Computed values

According to WC, Pd<sub>4</sub>Pt<sub>2</sub>Ge<sub>3</sub> (Amm2, #38) (remark: doubtful: it includes the strain energy of another functional's geometry) has an energy of mixing ΔE<sub>mix</sub> (reference states: Pt<sub>2</sub>Ge and Pd<sub>2</sub>Ge, both in space group P-62m) of -29.92 meV/atom.